Simulation summary

Formula & Symmetry & System & Theory & Remark & Result \\
\hline
Cl-doped Σ13 (31-40)[0001] symmetric tilt grain boundary in hcp Ru & - & area per solute atom of 0.83 nm² & RPBE & only its sign in r2SCAN was checked against measurements; the host has moments that may be an artifact & Rice-Wang change in work of separation per solute atom, solute at its most stable site on either fracture surface (negative if embrittling) -4.54 eV \\
the reaction Al(CH3)(Cp)* → Al(CH3)* + (Cp)* on Al-terminated Ni2Al3(10-11) & - & - & harmonic transition-state theory on optB88-vdW//rev-vdW-DF2 & the same calculation in rev-vdW-DF2 missed its lab check on barriers & log10 of the forward rate constant in s⁻¹ at 200 °C 11.5; log10 of the forward rate constant in s⁻¹ at 300 °C 11.8; log10 of the forward rate constant in s⁻¹ at 400 °C 12.1; log10(k_rev/s⁻¹) at 300 °C, per site at unit coverages 2.7 \\
otherwise bare Si(001)-2×1 surface with a full top layer of Sb atoms & - & neutral Bi atom on Si's site, surface cell area 2.36 nm² & rev-vdW-DF2//r2SCAN+rVV10 & r2SCAN+rVV10 missed its lab check; includes a rearrangement of the surface & ΔE_seg (L9 → L2), <0 favourable -0.60 eV; E(layer 3, under a dimer row) − E(layer 9) 0.18 eV; energy change on moving the atom from the ninth to the fourth layer, beneath a dimer row 0.14 eV \\
HfZrO4 & P-1 & Rh_{Hf}, chemically ordered alloy & r2SCAN & the spin is unsure & Rh site-projected magnetic moment inside the PAW augmentation sphere, defect charge +2 1.41 μB; Rh site-projected magnetic moment inside the PAW augmentation sphere, defect charge +1 1.14 μB; Rh site-projected magnetic moment inside the PAW augmentation sphere, defect charge 0 0.72 μB \\
Si & Fd-3m & Zn_i at the core of the undissociated 60° dislocation, Burgers vector 1/2⟨110⟩, line along ⟨110⟩, glide plane (111), core structure: glide set, with a 5/7 ring and its core atoms paired along the line, one defect per 15.4 Å of line & r2SCAN & this method missed its lab check; the clean dislocation would itself be charged & defect–dislocation binding energy at midgap E_F, q = 0 at the core and q = +1 in the bulk, positive for attraction 1.48 eV \\
Co at the (114)[1-10] Σ9 STGB of fcc Rh & - & Rh-site substitution, solute areal density 3.26 nm⁻² & r2SCAN & - & min. Co-Rh interatomic distance, d_min 2.49 Å; minimum Co-Co distance 2.69 Å; cobalt solute charge by Bader partitioning 0.41 e; expansion normal to the boundary relative to the clean boundary -0.05 Å; magnetic moment of the Co solute 2.14 μB \\
rutile TiO2 & P42/mnm & Ru_{Ti}, charge +3, spin 1/2, about Cs symmetry, nucleus: Ti with 6 O at 1.84 to 2.11 Å, 3.09 Å from the atom with the most spin, mean of 2 alike & DD-PBE0 on HSE06 geometries & hardly checked against measurements for such a metal & isotropic HFCC of titanium-47 -9.99 MHz; ⁴⁷Ti anisotropic hyperfine coupling b (A∥ = a + 2b) -1.82 MHz \\
cubic In2O3 & - & Sn_{In}–C_{O} pair, charge 0, spin 1/2, on the In site with 6 O at a mean 2.18 Å, about C1 symmetry, nucleus: Sn with 5 O at 2.09 to 2.16 Å and 1 C at 2.12 Å, part of the defect, 2.12 Å from the atom with the most spin & DD-PBE0 on HSE06 geometries & the isotropic part lacks core polarization & isotropic ¹¹⁹Sn hyperfine coupling constant A_iso 525 MHz; anisotropic ¹¹⁹Sn hyperfine coupling constant b (A∥ = a + 2b) 7.66 MHz \\
H-decorated N_Si near the (001) Si–HfO2 interface & - & 1.8 Å beneath the top (001) surface of Si in contact with HfO2, interface 1 & HISS & one site in one model; includes a wider rearrangement of the stack; the passivant doesn't stay bonded at the defect; not checked against measurements & hydrogen binding energy (positive when bound, relative to the free atom) for a charge-conserving reaction at q = +1 1.64 eV; hydrogen binding energy (positive when bound, relative to the free atom) for a charge-conserving reaction at q = -1 1.80 eV \\
[Hf(C7H4O3)(OH)4]²⁻ anion in water & - & octahedral, singlet, ligand bound by 1 carboxyl O and 1 phenolic O; ligand, in any protonation state: salicylate & B3LYP-D4/C-PCM with no outer waters & - & oxygen–hydrogen bond length for the most positive hydrogen 0.966 Å; zero-point energy correction 377.7 kJ/mol; coordination number of Hf 6 \\
transition state of the gas-phase ligand metathesis of Sn(CH3)3Cl with Al(CH3)3 yielding Sn(CH3)4 and Al(CH3)2Cl & - & on the singlet surface & ωB97X-D3(BJ) & - & magnitude of ν_imag 141 1/cm; sum of Hirshfeld charges on the atoms of the first reactant 0.14 e \\
α-cristobalite SiO2(101) surface with 4.9 NH2 groups per nm² & - & etch step (*O)3Si(OH) + H2O(g) → (*O)2Si(OH)2 + *OH (H2O breaking the Si-O back bond), 1.63 nm² supercell & HSE06-D3(BJ)//r2SCAN+rVV10 with a CCSD(T) cluster correction & not checked against measurements; the surface is metastable, as it has a lower form & adsorption energy of the pre-reaction complex (negative if exothermic) -0.51 eV; energy of the product state with respect to the non-interacting reactants 0.05 eV \\
the gas-phase ligand exchange MoO(CH3)3Cl + Al(CH3)3 → MoO(CH3)4 + Al(CH3)2Cl & - & - & ωB97M-V//ωB97X-D3(BJ) & not checked against measurements; the saddle lies below the separated products; a lower saddle may exist & singlet TS enthalpy relative to isolated reactants (T = 298 K) -26.4 kJ/mol \\
(2×1)-reconstructed Ge(100) surface with one Ge–OH and one Ge–H per dimer, all Ge–OH on the same side of the row & - & surface Ge atom (bonded to 3 Ge, and to Cl of the adsorbate; 1.7 Å below the adsorbate-free surface's top heavy atom) beside reacted HCl (split into Cl (on Ge) and H2O (with OH from the slab, with no bond to the surface)), 0.78 nm⁻² coverage & r2SCAN on r2SCAN+rVV10 geometries & other products may be lower & ground-state Bader charge of Ge 0.42 e; Ge Bader charge (core-hole state, incl. hole charge) 0.17 e \\
a shorted capacitor of polar (Pca21) ZrO2 (001) between Ti-ended TiN(111) electrodes & - & 8 cation planes thick, rock-salt TiN strained to fit the film, abrupt single-domain model, polarization counted from cubic fluorite, with 1/2 F added for each outermost cation at its top interface, polarized away from the top interface & PBEsol on r2SCAN+rVV10 geometries & not checked against measurements; includes any change in the interface's reconstruction & energy change from the stoichiometric interface (relative to F2 at 0 K, uncorrected) -4.39 eV per F added \\
m-HfO2 & - & Ca_{Hf}–C_{O} pair, charge -1, spin 1/2, on the O site with 3 Hf at a mean 2.08 Å, about C1 symmetry, nucleus: O with 3 Hf at 2.05 to 2.09 Å, 2.76 Å from the atom with the most spin & HSE06 & the sign means little, as η is near 1 & nuclear quadrupole coupling constant of ¹⁷O -0.91 MHz; EFG asymmetry parameter η 0.97 \\
β-Si3N4 (0001) surface holding 6.0 F atoms and 6.0 NH species per nm² & - & C atom (in CH3; bonded to 3 H, and to Si of the surface) of reacted HfCp2Me2 (split into C11H13FHf (with F from the slab, with no bond to the surface) and CH3 (on Si)), 0.67 nm⁻² coverage & r2SCAN ΔSCF on r2SCAN+rVV10 geometries & not checked against measurements; other products may be lower & core-level C 1s binding-energy shift (relative to C bonded to 3 H and Hf in gaseous HfCp2Me2) 0.94 eV; initial-state part of the C 1s shift (relative to C bonded to 3 H and Hf in gaseous HfCp2Me2) 1.56 eV; final-state (screening) part of the C 1s shift (relative to C bonded to 3 H and Hf in gaseous HfCp2Me2) -0.62 eV \\
hydroxylated monoclinic ZrO2(001) with 7.5 bridging OH per nm² & - & etch step *Zr + *OH + HF(g) + NH3(g) → *Zr-F + H2O(g) + NH3(g) (HF turning OH into H2O, with NH3 as the proton's relay), 1.07 nm² supercell & HSE06-D3(BJ)//r2SCAN+rVV10 & not checked against measurements; a better way to the gas may need less; the product is barely a minimum & combined desorption energy of the two volatile products 1.84 eV \\
H-capped 4H-SiC(0001) with 6.1 H per nm² swapped for Cl (one H on every top Si before exchange) & - & removal of one surface atom as SiCl(g), surface unit cell of 0.98 nm² & r2SCAN+rVV10 & not checked against measurements; an upper bound; on the hexagonally stacked one of this polytype's two terraces & energy cost of removal at the easiest site found, with any ligands abstracted from the surface 9.22 eV \\
β-Ga2O3, clean (010) surface & - & ordered monolayer of the amine C8H19N (R-NH2 → RNH2*, R = octyl), areal density 2.91 nm⁻², 2-molecule supercell & rev-vdW-DF2 & this kind of calculation missed its lab check; includes a rearrangement of the surface & film thickness from the topmost atom of the uncoated substrate to the topmost atom of the monolayer, ignoring hydrogen 6.8 Å \\
a-In–Ga–Zn–O with cation ratio In:Ga:Zn = 1:4:1 & - & Ga atom (bonded to 4 O at 1.82 to 1.88 Å) (the lower in coupling of 2 such), quenched, defect-free, sample ID 7 & r2SCAN & such values missed their lab check; a learned potential made the glass; the sign means little, as η is near 1 & C_Q(⁷¹Ga) 14.5 MHz; EFG asymmetry parameter η 0.93 \\
Ga_As defect near the HfO2-on-GaAs(110) interface & - & 3.1 Å into the GaAs from interface 1, the upper (110) face of GaAs against HfO2, at a site bonded to 4 Ga, Fermi level at the VBM of GaAs, against α-Ga and grey As & HISS & one site in one model; includes a wider rearrangement of the stack; not converged with the cell's size; a hybrid's energy for a metal is a doubtful reference; not checked against measurements & E_f (q = +2) 1.71 eV \\
gaseous Sc(OH)2 & - & name: dihydroxoscandium & binary-encounter-Bethe (BEB) theory on G0W0 levels//ωB97X-D3(BJ) & not checked against measurements & total ionization cross section at an incident electron energy of 50 eV 8.23 Å²; total ionization cross section at an incident electron energy of 70 eV 8.72 Å²; total ionization cross section at an incident electron energy of 100 eV 8.61 Å²; total ionization cross section at an incident electron energy of 200 eV 7.07 Å²; total ionization cross section at an incident electron energy of 500 eV 4.30 Å²; total ionization cross section at an incident electron energy of 1000 eV 2.64 Å² \\
amorphous In-Ga mixed oxide with a molar In-to-Ga ratio of 1:2 & - & Ga atom (bonded to 4 O; 3.13 Å from the defect) at an O vacancy holding two H (charge 0; as two H on metals; the missing O was bonded to 1 In and 2 Ga; nearest metals Ga at 2.0 Å, Ga at 2.2 Å, In at 2.3 Å, Ga at 2.8 Å and Ga at 3.5 Å) & r2SCAN & not checked against measurements; a learned potential made the glass; with the core hole its sign may differ & initial-state Ga 1s core-level binding energy shift relative to the Ga average in the defect-free film -0.24 eV; initial-state ΔBE(Ga 1s) vs. the same atom without the defect 0.01 eV \\